Relaxed structures from a DFT study of the aqueous equilibrium [MoO2(C3H3O4)2(H2O)] ⇌ [MoO2(C3H2O4)(C3H3O4)(H2O)]⁻ + H⁺; ligand, in any protonation state: malonate

They can include metastable forms and fragments. Learned potentials proposed many of the starting structures.

A dissolved species (6 C, 7 H, 1 Mo and 11 O atoms, charge -1, singlet), relaxed in B3LYP-D4 in a continuum of water:
25
pbc="F F F"
Mo -0.721 -1.512 0.882
O -1.468 0.335 0.229
C -1.942 1.399 0.796
O -2.296 2.389 0.153
C -2.028 1.407 2.314
C -2.307 0.083 2.989
O -1.681 -0.982 2.534
O -3.05 0 3.958
H -2.766 2.147 2.642
H -1.038 1.738 2.676
O 2.834 -0.204 -4.698
C 2.432 0.092 -3.586
O 2.827 1.209 -2.997
C 1.451 -0.803 -2.845
C 1.094 -0.445 -1.418
O 0.375 -1.33 -0.817
O 1.466 0.62 -0.899
H 1.831 -1.835 -2.874
H 0.513 -0.817 -3.427
O 0.325 -2.597 1.681
O -1.916 -2.493 0.183
O 0.846 0.108 1.663
H 2.405 1.261 -2.089
H 1.206 0.534 0.849
H 1.606 -0.305 2.1

A dissolved species (6 C, 5 H, 1 Mo and 10 O atoms, charge -1, singlet), relaxed in B3LYP-D4 in a continuum of water:
22
pbc="F F F"
Mo 1.49 0.353 1.155
O 1.063 0.483 -0.912
C 0.257 1.176 -1.65
O 0.188 1.034 -2.872
C -0.649 2.175 -0.945
C -0.058 2.873 0.259
O 0.617 2.14 1.119
O -0.233 4.067 0.462
H -1.517 1.598 -0.579
H -1.016 2.92 -1.66
O 1.713 -1.577 0.717
C 1.056 -2.584 0.202
O 1.559 -3.696 0.116
C -0.343 -2.332 -0.339
C -1.189 -1.381 0.454
O -0.757 -0.39 1.038
O -2.469 -1.68 0.454
H -0.864 -3.285 -0.48
H -0.218 -1.868 -1.336
O 1.227 0.172 2.832
O 3.119 0.805 1.019
H -2.977 -1.004 0.947

A dissolved species (6 C, 7 H, 1 Mo and 11 O atoms, charge -1, singlet), relaxed in B3LYP-D4 in a continuum of water:
25
pbc="F F F"
Mo 2.016 0.534 -1.5
O -2.504 1.358 3.702
C -1.987 1.635 2.631
O -2.458 2.618 1.883
C -0.786 0.862 2.113
C -0.176 1.273 0.783
O 0.836 0.609 0.409
O -0.683 2.219 0.121
H -0.002 0.892 2.885
H -1.081 -0.198 2.037
O 2.29 -1.325 -0.721
C 1.619 -2.349 -0.285
O 2.177 -3.326 0.206
C 0.099 -2.313 -0.356
C -0.487 -1.573 -1.519
O 0.019 -0.583 -2.044
O -1.636 -2.06 -1.935
H -0.248 -1.785 0.55
H -0.3 -3.333 -0.312
O 0.95 2.022 -1.966
O 2.563 0.133 -3.066
O 3.369 1.233 -0.729
H 0.287 2.294 -1.275
H -1.993 -1.516 -2.666
H -1.887 2.678 1.051

A dissolved species (6 C, 7 H, 1 Mo and 11 O atoms, charge -1, singlet), relaxed in B3LYP-D4 in a continuum of water:
25
pbc="F F F"
Mo -0.886 -0.731 0.738
O -1.419 1.143 -0.04
C -2.072 2.181 0.38
O -2.315 3.146 -0.346
C -2.509 2.19 1.837
C -2.942 0.862 2.419
O -2.23 -0.198 2.111
O -3.894 0.778 3.185
H -3.3 2.933 1.986
H -1.628 2.513 2.422
O 3.935 -1.235 -3.89
C 3.128 -1.665 -3.082
O 2.914 -2.964 -2.961
C 2.35 -0.726 -2.175
C 1.297 -1.33 -1.267
O 0.616 -0.449 -0.604
O 1.126 -2.551 -1.175
H 1.883 0.051 -2.8
H 3.08 -0.195 -1.541
O -0.075 -1.834 1.753
O -1.855 -1.702 -0.254
O 0.506 0.814 1.912
H 2.208 -3.106 -2.259
H 0.731 1.634 1.444
H 1.351 0.439 2.207

A dissolved species (6 C, 7 H, 1 Mo and 11 O atoms, charge -1, singlet), relaxed in B3LYP-D4 in a continuum of water:
25
pbc="F F F"
Mo -2.142 -1.536 -0.714
O 1.833 2.182 -1.601
C 0.622 2.608 -1.923
O 0.452 3.244 -2.95
C -0.514 2.289 -0.972
C -0.992 0.862 -1.054
O -0.416 -0.032 -1.704
O -2.048 0.551 -0.381
H -0.199 2.458 0.071
H -1.362 2.955 -1.18
O 0.947 1.212 2.087
C 1.582 0.245 1.443
O 2.204 0.514 0.425
C 1.485 -1.171 1.962
C 0.463 -1.938 1.122
O -0.579 -1.266 0.802
O 0.67 -3.122 0.804
H 1.15 -1.195 3.011
H 2.467 -1.653 1.886
O -2.955 -1.388 -2.207
O -3.345 -1.894 0.433
O -1.185 -3.112 -1.08
H 1.879 1.647 -0.759
H 0.475 0.889 2.875
H -0.492 -3.348 -0.397

A dissolved species (6 C, 5 H, 1 Mo and 10 O atoms, charge -1, singlet), relaxed in B3LYP-D4 in a continuum of water:
22
pbc="F F F"
Mo 0.657 -0.141 1.91
O -0.63 1.026 0.847
C -1.925 1.227 0.862
O -2.453 2.048 0.123
C -2.742 0.372 1.811
C -2.133 0.175 3.183
O -0.833 -0.014 3.231
O -2.813 0.165 4.199
H -2.807 -0.633 1.351
H -3.757 0.772 1.905
O 2.231 -1.708 -3.895
C 1.827 -0.66 -3.428
O 0.926 0.108 -4.042
C 2.269 -0.094 -2.102
C 1.31 -0.464 -0.982
O 0.325 -1.171 -1.146
O 1.659 0.048 0.174
H 3.263 -0.489 -1.848
H 2.335 1.003 -2.149
O 1.856 0.571 2.871
O 0.79 -1.83 2.003
H 0.647 -0.31 -4.879

A dissolved species (6 C, 7 H, 1 Mo and 11 O atoms, charge -1, singlet), relaxed in B3LYP-D4 in a continuum of water:
25
pbc="F F F"
Mo -2.143 -1.585 -0.77
O 1.375 1.73 -2.456
C 0.679 2.676 -1.846
O 1.109 3.814 -1.769
C -0.681 2.314 -1.27
C -1.059 0.86 -1.227
O -0.398 -0.033 -1.806
O -2.109 0.522 -0.572
H -0.759 2.739 -0.258
H -1.442 2.839 -1.873
O 2.268 1.017 2.808
C 1.742 0.26 1.838
O 1.769 0.661 0.692
C 1.179 -1.078 2.27
C 0.399 -1.768 1.166
O -0.674 -1.175 0.797
O 0.805 -2.847 0.691
H 0.517 -0.921 3.137
H 2.018 -1.708 2.601
O -2.911 -1.504 -2.293
O -3.37 -1.989 0.334
O -1.08 -3.096 -1.071
H 0.889 0.86 -2.384
H 2.187 0.605 3.687
H -0.308 -3.194 -0.427

A dissolved species (6 C, 5 H, 1 Mo and 10 O atoms, charge -1, singlet), relaxed in B3LYP-D4 in a continuum of water:
22
pbc="F F F"
Mo -1.455 -0.413 -0.469
O 1.185 2.671 -2.718
C 2.212 2.051 -2.518
O 3.257 2.086 -3.345
C 2.478 1.186 -1.307
C 1.22 0.935 -0.5
O 1.026 1.435 0.599
O 0.369 0.134 -1.099
H 2.91 0.23 -1.639
H 3.226 1.7 -0.685
O -2.88 -1.229 0.671
C -2.985 -1.625 1.919
O -4.043 -2.047 2.362
C -1.745 -1.504 2.78
C -0.445 -1.859 2.086
O -0.285 -1.418 0.862
O 0.429 -2.503 2.653
H -1.863 -2.097 3.693
H -1.668 -0.438 3.067
O -2.087 1.16 -0.39
O -1.923 -1.138 -1.927
H 3.066 2.683 -4.094

A dissolved species with 12 outer waters (6 C, 31 H, 1 Mo and 23 O atoms, charge -1, singlet), relaxed in B3LYP-D4 in a continuum of water:
61
pbc="F F F"
Mo 0.258 0.135 -1.812
O -3.197 1.447 3.697
C -3.194 1.354 2.478
O -3.79 2.268 1.731
C -2.557 0.186 1.756
C -2.097 0.454 0.334
O -1.12 -0.232 -0.08
O -2.71 1.311 -0.36
H -1.733 -0.213 2.358
H -3.33 -0.603 1.7
O 1.245 -1.287 -0.69
C 0.995 -2.437 -0.148
O 1.746 -2.926 0.699
C -0.261 -3.199 -0.528
C -0.905 -2.87 -1.841
O -0.792 -1.767 -2.395
O -1.627 -3.814 -2.356
H -1.012 -2.97 0.25
H -0.065 -4.277 -0.461
O -1.282 0.927 -2.596
O 1.213 -0.041 -3.208
O 0.95 1.443 -0.954
H -1.953 1.206 -1.914
H -2.12 -3.489 -3.218
H -3.569 2.072 0.761
O 0.99 0.752 3.51
H 1.52 -0.031 3.244
H 0.245 0.413 4.056
O 4.624 -1.075 -3.109
H 4.426 -0.788 -2.179
H 5.554 -1.345 -3.1
O -1.206 0.029 5.079
H -1.957 0.475 4.628
H -1.419 -0.916 5.036
O 3.892 -0.203 -0.652
H 4.39 -0.401 0.175
H 3.008 -0.599 -0.525
O -0.005 2.402 1.576
H 0.374 1.776 2.24
H 0.328 2.101 0.71
O 2.672 -1.382 2.781
H 2.353 -1.927 2.022
H 2.713 -1.996 3.53
O -2.416 -0.378 -4.767
H -3.194 0.139 -5.027
H -2.043 0.09 -3.984
O 4.09 1.028 -4.821
H 4.32 0.285 -4.212
H 4.944 1.382 -5.108
O -3.356 4.998 2.531
H -3.59 4.092 2.249
H -3.786 5.576 1.882
O -2.838 -3.029 -4.446
H -2.723 -2.043 -4.546
H -3.794 -3.173 -4.364
O 5.141 -0.675 1.78
H 4.307 -0.953 2.23
H 5.705 -1.463 1.788
O -0.532 5.024 2.253
H -1.509 5.036 2.342
H -0.318 4.098 1.995

A dissolved species with 12 outer waters (6 C, 31 H, 1 Mo and 23 O atoms, charge -1, singlet), relaxed in B3LYP-D4 in a continuum of water:
61
pbc="F F F"
Mo 1.211 0.125 -1.339
O -2.066 1.709 4.532
C -1.724 1.868 3.365
O -2.026 2.973 2.716
C -0.937 0.807 2.626
C -0.531 1.091 1.191
O 0.185 0.209 0.637
O -0.91 2.153 0.625
H -0.03 0.589 3.211
H -1.527 -0.125 2.64
O 1.69 -1.681 -0.529
C 1.116 -2.775 -0.14
O 1.771 -3.774 0.162
C -0.398 -2.793 -0.034
C -1.093 -2.138 -1.195
O -0.69 -1.076 -1.697
O -2.149 -2.746 -1.626
H -0.663 -2.204 0.862
H -0.754 -3.818 0.104
O 0.088 1.569 -1.756
O 1.678 -0.296 -2.935
O 2.577 0.903 -0.648
H -0.355 1.99 -0.968
H -2.561 -2.294 -2.481
H -1.66 2.893 1.767
O 2.891 1.085 2.29
H 2.804 0.942 1.331
H 2.404 1.924 2.444
O -3.392 3.769 5.99
H -3.308 4.498 5.341
H -2.959 3.021 5.528
O 2.203 3.722 -0.209
H 1.44 3.935 -0.768
H 2.382 2.779 -0.394
O 0.865 -3.115 -3.551
H 1.15 -2.225 -3.277
H 1.706 -3.617 -3.668
O -3.11 -1.826 -3.764
H -3.31 -0.878 -3.718
H -2.341 -1.91 -4.403
O -1.465 -0.691 5.874
H -2.241 -0.873 6.424
H -1.686 0.141 5.403
O 1.585 3.579 2.477
H 0.623 3.522 2.581
H 1.727 3.71 1.508
O 4.204 -3.917 -1.168
H 4.728 -4.633 -0.778
H 3.394 -3.857 -0.609
O -2.869 5.521 3.805
H -2.591 4.709 3.34
H -3.652 5.826 3.322
O -0.986 -2.114 -5.354
H -0.62 -1.2 -5.405
H -0.332 -2.59 -4.789
O 3.289 -4.429 -3.708
H 3.199 -5.388 -3.81
H 3.649 -4.3 -2.795
O 0.163 0.423 -5.225
H -0.487 1.075 -4.921
H 0.702 0.226 -4.432

A dissolved species with 12 outer waters (6 C, 31 H, 1 Mo and 23 O atoms, charge -1, singlet), relaxed in B3LYP-D4 in a continuum of water:
61
pbc="F F F"
Mo -0.428 -0.924 -0.43
O -1.528 0.855 -0.795
C -2.28 1.627 -0.095
O -2.903 2.573 -0.599
C -2.354 1.398 1.404
C -2.212 -0.014 1.914
O -1.492 -0.872 1.258
O -2.728 -0.348 2.988
H -3.274 1.835 1.807
H -1.511 1.961 1.844
O 4.684 0.597 -4.119
C 3.74 1.056 -3.485
O 3.868 2.185 -2.82
C 2.389 0.374 -3.48
C 1.521 0.655 -2.273
O 0.699 -0.292 -1.972
O 1.603 1.731 -1.663
H 2.52 -0.704 -3.621
H 1.844 0.753 -4.364
O 0.699 -2.02 0.222
O -1.469 -1.887 -1.365
O 0.739 0.719 0.703
H 3.031 2.343 -2.293
H 1.087 1.363 0.051
H 1.525 0.354 1.193
O 3.257 -2.914 -2.204
H 3.73 -2.689 -3.034
H 3.401 -2.134 -1.624
O 3.754 -0.64 -0.636
H 3.449 -0.632 0.298
H 4.714 -0.526 -0.585
O 4.611 -2.184 -4.596
H 4.68 -1.209 -4.501
H 5.528 -2.497 -4.609
O -4.567 -0.503 0.012
H -5.152 0.108 0.53
H -4.954 -0.529 -0.876
O -5.123 3.644 0.567
H -4.27 3.314 0.191
H -4.867 4.22 1.303
O -6.113 1.211 1.476
H -5.764 1.12 2.393
H -5.807 2.101 1.182
O 2.768 -0.442 1.989
H 2.327 -1.146 2.535
H 3.275 0.102 2.61
O -4.981 0.876 3.997
H -4.122 0.505 3.69
H -4.756 1.731 4.396
O -1.159 -2.436 4.037
H -1.755 -1.735 3.69
H -1.287 -2.421 4.997
O 1.533 -2.382 3.413
H 1.964 -2.554 4.264
H 0.567 -2.337 3.621
O 7.183 1.892 -4.116
H 6.292 1.479 -4.093
H 7.095 2.686 -3.568
O -4.086 -3.023 1.003
H -4.298 -2.115 0.675
H -4.837 -3.262 1.564

A dissolved species with 12 outer waters (6 C, 31 H, 1 Mo and 23 O atoms, charge -1, singlet), relaxed in B3LYP-D4 in a continuum of water:
61
pbc="F F F"
Mo -0.608 -1.027 0.402
O -1.101 0.757 -0.602
C -1.613 1.87 -0.223
O -1.468 2.914 -0.883
C -2.411 1.92 1.064
C -2.852 0.623 1.701
O -2.123 -0.453 1.541
O -3.855 0.589 2.41
H -3.289 2.563 0.92
H -1.773 2.428 1.81
O 3.962 0.913 -3.906
C 3.654 0.804 -2.727
O 4.125 1.648 -1.829
C 2.764 -0.324 -2.245
C 2.068 -0.125 -0.92
O 1.015 -0.856 -0.762
O 2.507 0.66 -0.067
H 3.412 -1.213 -2.13
H 2.032 -0.571 -3.023
O 0.066 -2.102 1.554
O -1.465 -2.032 -0.667
O 0.401 0.642 1.638
H 3.696 1.454 -0.947
H 1.288 0.826 1.262
H 0.516 0.412 2.605
O 2.157 -0.282 -5.698
H 2.254 0.133 -6.568
H 2.865 0.117 -5.146
O 0.698 2.551 -2.592
H 0.892 3.392 -3.032
H -0.082 2.734 -2.017
O -0.153 0.615 -4.374
H 0.644 0.276 -4.839
H 0.177 1.303 -3.75
O 2.859 -1.668 2.089
H 2.972 -0.769 1.742
H 1.892 -1.806 2.061
O 3.575 -3.232 -0.119
H 4.515 -3.445 -0.029
H 3.366 -2.686 0.674
O 0.588 0.081 4.225
H 1.45 -0.315 4.424
H -0.08 -0.607 4.494
O -0.302 -4.031 3.551
H -0.083 -3.465 2.782
H 0.552 -4.366 3.863
O -1.19 -1.807 5
H -0.9 -2.637 4.557
H -2.128 -1.683 4.722
O -3.834 -1.528 4.214
H -3.902 -0.794 3.56
H -4.417 -1.269 4.944
O -2.063 -1.031 -3.341
H -1.728 -1.439 -2.523
H -1.325 -0.46 -3.675
O -2.448 5.371 -0.041
H -2.284 5.42 0.912
H -2.112 4.484 -0.304
O -4.1 0.377 -2.071
H -3.365 -0.084 -2.541
H -3.909 0.233 -1.133
